Simulation summary

With HSE06, we obtain for Zn2BaSi2(100) (space group I4/mmm) (4.4 Å film) (remark: doubtful: it includes the strain energy of another functional's geometry) a γ_surf of 0.8 J m⁻².
With SevenNet-l3i5 (machine-learned potential), we obtain for BiCaO2I(110) (space group Cmcm) (20.9 Å film) a γ_surf of 0.5 J m⁻².
Calculations on Cu4Au(110) (space group I4/mmm) (7.7 Å film) with PBEsol yield a γ_surf of 1.6 J m⁻². When Cu0.8Au0.2 (alloy) is measured, the mean surface energy is 1.16 J/m² (1123 K).
With PBEsol+D3(BJ), we obtain for CuSbS(010) (space group Pnma) (7.9 Å film) (remark: doubtful: it includes the strain energy of another functional's geometry) a γ_surf of 0.9 J m⁻².
With r²SCAN, we obtain for the (110) surface of Ta4Nb4Mo (space group I4/mmm) (13.8 Å film) a γ_surf of 2.3 J m⁻².
With PBEsol, we obtain for SnPt8(100) (space group I4/mmm) (8.4 Å film) a γ_surf of 2.2 J m⁻².
With HSE06, we obtain for CsH(10-10) (space group P63/mmc) (7.4 Å film) a γ_surf of 0.2 J m⁻².
Calculations on ordered Ba0.5Sr0.5Au2(11-20) (space group P6/mmm) (4.8 Å film) with PET-OMat-S (machine-learned potential) yield a γ_surf of 0.6 J m⁻².
With r²SCAN, we obtain for the (001) surface of HfTi4C2N3 (space group C2/m) (19.3 Å film) a γ_surf of 2.5 J m⁻².
Calculations on AlGaSrSe4(101) (space group P4/nbm) (7.2 Å film) with r²SCAN yield a γ_surf of 0.6 J m⁻².
Calculations on Cu6La2P3(10-10) (space group P-62m) (6.2 Å film) with BEEF-vdW (remark: doubtful: it includes the strain energy of another functional's geometry) yield a γ_surf of 1.0 J m⁻².
Calculations on In4PdSr(100) (space group P21/m) (13.2 Å film) with PET-OMAD-S (machine-learned potential) yield a γ_surf of 0.8 J m⁻².
With PBEsol, we obtain for the (10-10) surface of UPdSn (space group P63/mmc) (8.5 Å film) a γ_surf of 1.4 J m⁻².
With HSE12, we obtain for Ir2YB2(010) (space group Fddd) (6.9 Å film) (remark: doubtful: it includes the strain energy of another functional's geometry) a γ_surf of 2.1 J m⁻².
Calculations on the (110) surface of RuRhAlSi (space group F-43m) (6.2 Å film) with LDA (remark: doubtful: it includes the strain energy of another functional's geometry) yield a γ_surf of 2.0 J m⁻².
With r²SCAN, we obtain for In3Cu(110) (space group P21/m) (7.1 Å film) a γ_surf of 0.5 J m⁻².